Relaxed structures from a DFT study of the etch step (*N)2(*NH)Si(NH2) + HBr(g) → (*N)2(*NH)SiBr + NH3(g) (HBr replacing NH2) on β-Si3N4(0001) with 6.0 NH2 and 6.0 NH per nm²

They can include metastable forms and reference structures, such as a clean host or a free molecule. Learned potentials proposed many of the starting structures, and made any amorphous part.

A slab (BrH46N69Si45), relaxed in r2SCAN+rVV10 with the first 60 atoms held:
161
Lattice="13.1581 0 0 -6.5791 11.3953 0 0 0 25" pbc="T T F"
H 10.907 0.976 6
H 6.859 1.361 6
H 1.971 1.461 6
H 4.328 4.775 6
H 0.28 5.159 6
H 8.55 5.26 6
H -2.251 8.573 6
H 6.859 8.958 6
H 1.971 9.058 6
H 4.546 1.866 6.36
H -0.657 2.727 6.36
H 9.269 3.005 6.359
H -2.033 5.664 6.36
H 5.922 6.525 6.36
H 2.689 6.803 6.359
H 4.546 9.463 6.36
H -0.657 10.323 6.36
H -3.89 10.602 6.359
N 8.772 0 7.197
Si 10.487 0.212 7.197
Si 7.731 1.379 7.197
Si 1.52 2.207 7.197
N -0.203 2.392 7.197
N 4.609 2.426 7.197
N 8.752 2.779 7.197
N 2.193 3.798 7.197
Si 3.908 4.011 7.197
Si 1.152 5.177 7.197
Si 8.099 6.006 7.197
N -1.97 6.225 7.197
N 6.376 6.191 7.197
N 2.173 6.577 7.197
N -4.386 7.597 7.197
Si -2.672 7.809 7.197
Si 7.731 8.975 7.197
Si 1.52 9.804 7.197
N -0.203 9.989 7.197
N 4.609 10.023 7.197
N -4.406 10.375 7.197
N 4.386 0 8.649
N 10.985 1.02 8.649
N 1.97 1.372 8.649
N 6.783 1.406 8.649
Si 5.059 1.591 8.649
Si -1.152 2.42 8.649
Si 9.251 3.586 8.649
N -2.193 3.799 8.649
N 4.406 4.818 8.649
N 0.203 5.205 8.649
N 8.549 5.171 8.649
Si -1.52 5.389 8.649
Si 5.427 6.218 8.649
Si 2.672 7.384 8.649
N 4.386 7.597 8.649
N -2.173 8.617 8.649
N 1.97 8.969 8.649
N 6.782 9.003 8.649
Si 5.059 9.188 8.649
Si -1.152 10.017 8.649
Si -3.908 11.183 8.649
N 8.772 0 10.12
Si 10.491 0.197 10.1
Si 7.736 1.39 10.109
Si 1.505 2.214 10.083
N -0.216 2.39 10.092
N 4.614 2.41 10.103
N 8.756 2.794 10.09
N 2.194 3.799 10.135
Si 3.919 3.999 10.106
Si 1.163 5.195 10.102
Si 8.084 6.011 10.1
N -1.957 6.216 10.089
N 6.356 6.19 10.097
N 2.185 6.594 10.099
N -4.389 7.6 10.12
Si -2.667 7.8 10.108
Si 7.735 8.985 10.103
Si 1.506 9.807 10.103
N -0.22 9.985 10.099
N 4.619 10.009 10.096
N -4.402 10.391 10.097
N 1.953 1.376 11.545
Si -1.183 2.407 11.54
Si 9.244 3.615 11.543
N 8.536 5.189 11.55
Si -1.5 5.381 11.541
Si -3.898 11.192 11.547
N 10.994 0.997 11.552
N 6.802 1.418 11.568
Si 5.087 1.578 11.562
N -2.192 3.8 11.621
N 4.404 4.801 11.566
N 0.225 5.216 11.558
Si 5.418 6.207 11.563
Si 2.67 7.413 11.56
N -2.181 8.594 11.568
N 1.952 8.981 11.559
N 6.802 9.032 11.564
Si 5.079 9.193 11.565
Si -1.166 9.991 11.561
N -2.19 11.388 11.636
N 4.391 7.602 11.655
Si 1.515 2.282 12.921
N -0.171 2.444 12.927
N 4.527 2.431 12.935
N 8.759 2.752 12.917
N -2.004 6.227 12.921
N 6.429 6.215 12.94
N 2.179 6.536 12.945
N -0.163 10.012 12.94
N 4.571 10.063 12.947
Si 10.463 0.235 13.022
Si 7.742 1.392 13.049
Si 3.916 4.019 13.037
Si 1.139 5.191 13.029
Si 8.129 6.014 13.024
Si 7.733 8.959 13.027
Si 1.53 9.817 13.026
N -4.407 10.352 12.959
N 8.765 0.003 13.148
Si -2.663 7.792 13.052
N 2.196 3.812 13.203
N -4.377 7.609 13.158
H 9.479 2.757 13.634
H -0.501 3.152 13.585
H -2.397 5.599 13.62
H 2.924 6.509 13.64
H 6.089 6.882 13.632
H 4.148 9.433 13.63
H -3.673 10.377 13.669
H -0.635 10.413 13.746
H 4.585 1.878 13.788
H 1.38 0.341 14.231
N 10.869 1.145 14.424
N 1.75 1.28 14.44
N 4.361 4.893 14.449
N 0.147 5.094 14.44
N 8.7 5.207 14.43
N 6.749 8.903 14.438
N 2.089 9.002 14.44
N -2.123 8.399 14.549
H 11.821 1.387 14.636
N 6.964 1.571 14.554
H 5.337 5.127 14.568
H -0.542 5.82 14.581
H 1.768 8.061 14.608
H -1.126 8.538 14.643
H 6.04 9.606 14.577
H 6.456 2.434 14.696
H 8.385 4.277 14.656
H 2.714 1.078 14.833
H 6.456 0.832 15.025
H -2.588 9.134 15.068
H 10.31 0.982 15.248
H 1.218 1.697 15.2
H 3.956 4.556 15.312
H 0.663 4.921 15.293
H 8.816 5.784 15.251
H 7.232 8.672 15.295
H 2.047 9.56 15.283
Br 4.244 0.127 15.901

A slab (BrH46N69Si45), relaxed in r2SCAN+rVV10 with the first 60 atoms held:
161
Lattice="13.1581 0 0 -6.5791 11.3953 0 0 0 25" pbc="T T F"
H 10.907 0.976 6
H 6.859 1.361 6
H 1.971 1.461 6
H 4.328 4.775 6
H 0.28 5.159 6
H 8.55 5.26 6
H -2.251 8.573 6
H 6.859 8.958 6
H 1.971 9.058 6
H 4.546 1.866 6.36
H -0.657 2.727 6.36
H 9.269 3.005 6.359
H -2.033 5.664 6.36
H 5.922 6.525 6.36
H 2.689 6.803 6.359
H 4.546 9.463 6.36
H -0.657 10.323 6.36
H -3.89 10.602 6.359
N 8.772 0 7.197
Si 10.487 0.212 7.197
Si 7.731 1.379 7.197
Si 1.52 2.207 7.197
N -0.203 2.392 7.197
N 4.609 2.426 7.197
N 8.752 2.779 7.197
N 2.193 3.798 7.197
Si 3.908 4.011 7.197
Si 1.152 5.177 7.197
Si 8.099 6.006 7.197
N -1.97 6.225 7.197
N 6.376 6.191 7.197
N 2.173 6.577 7.197
N -4.386 7.597 7.197
Si -2.672 7.809 7.197
Si 7.731 8.975 7.197
Si 1.52 9.804 7.197
N -0.203 9.989 7.197
N 4.609 10.023 7.197
N -4.406 10.375 7.197
N 4.386 0 8.649
N 10.985 1.02 8.649
N 1.97 1.372 8.649
N 6.783 1.406 8.649
Si 5.059 1.591 8.649
Si -1.152 2.42 8.649
Si 9.251 3.586 8.649
N -2.193 3.799 8.649
N 4.406 4.818 8.649
N 0.203 5.205 8.649
N 8.549 5.171 8.649
Si -1.52 5.389 8.649
Si 5.427 6.218 8.649
Si 2.672 7.384 8.649
N 4.386 7.597 8.649
N -2.173 8.617 8.649
N 1.97 8.969 8.649
N 6.782 9.003 8.649
Si 5.059 9.188 8.649
Si -1.152 10.017 8.649
Si -3.908 11.183 8.649
N 8.775 0 10.129
Si 10.493 0.202 10.103
Si 7.74 1.39 10.101
Si 1.506 2.209 10.101
N -0.219 2.388 10.095
N 4.62 2.414 10.095
N 8.762 2.791 10.093
N 2.193 3.797 10.126
Si 3.915 4 10.107
Si 1.158 5.186 10.101
Si 8.086 6.004 10.105
N -1.963 6.21 10.096
N 6.361 6.197 10.102
N 2.177 6.59 10.091
N -4.386 7.6 10.132
Si -2.662 7.795 10.104
Si 7.741 8.987 10.089
Si 1.506 9.805 10.101
N -0.218 9.987 10.095
N 4.615 10.009 10.094
N -4.398 10.389 10.096
N 6.788 9.025 11.55
Si 5.058 9.172 11.547
Si -3.9 11.209 11.549
N 4.393 0.002 11.646
N 11.006 0.986 11.563
N 1.952 1.374 11.555
N 6.802 1.412 11.555
Si 5.085 1.592 11.557
Si -1.157 2.403 11.561
Si 9.249 3.601 11.555
N -2.189 3.791 11.646
N 4.406 4.802 11.561
N 0.215 5.217 11.553
N 8.542 5.178 11.555
Si -1.504 5.379 11.558
Si 5.412 6.203 11.565
Si 2.656 7.395 11.554
N 4.377 7.593 11.641
N -2.166 8.596 11.56
N 1.952 8.974 11.555
Si -1.161 10.003 11.558
N -0.15 2.411 12.942
N 4.582 2.46 12.935
N 8.765 2.712 12.927
N -2.012 6.24 12.944
N 6.431 6.236 12.931
N 2.166 6.525 12.937
Si 7.786 8.94 12.94
N -0.164 10.011 12.945
N -4.382 10.32 12.937
Si 10.477 0.223 13.027
Si 7.729 1.358 13.021
Si 1.548 2.214 13.02
Si 3.905 4.025 13.037
Si 1.142 5.158 13.019
Si 8.118 5.984 13.038
Si -2.663 7.812 13.027
Si 1.528 9.799 13.022
N 4.558 10.016 12.964
N 2.194 3.801 13.162
N -4.378 7.587 13.171
N 2.198 11.383 13.175
H 4.198 1.831 13.639
H 9.507 2.69 13.625
H -0.483 3.099 13.618
H -2.438 5.617 13.633
H 2.928 6.479 13.614
H 3.997 9.394 13.559
H -3.597 10.229 13.586
H -0.5 10.691 13.627
H 5.98 6.498 13.804
H 5.886 9.657 14.122
N 10.931 1.109 14.428
N 6.735 1.287 14.429
N 2.134 1.395 14.418
N 0.147 5.071 14.425
N 8.687 5.168 14.435
N -2.265 8.723 14.438
N 2.121 8.973 14.413
N 6.761 9.173 14.431
H 8.381 4.208 14.517
N 4.286 4.896 14.457
H 1.901 0.427 14.564
H 11.899 1.366 14.551
H 6.098 2.055 14.589
H -0.529 5.803 14.584
H 1.839 8.018 14.572
H -1.291 8.937 14.599
H 5.204 5.097 14.831
H 6.524 8.308 15.012
H 7.251 9.782 15.081
H 3.635 4.806 15.223
H 10.498 0.826 15.295
H 7.231 1.052 15.278
H 2.149 1.922 15.278
H 0.624 4.818 15.278
H 8.404 5.67 15.277
H -2.709 8.381 15.281
H 2.137 9.504 15.272
Br 6.331 6.816 16.446
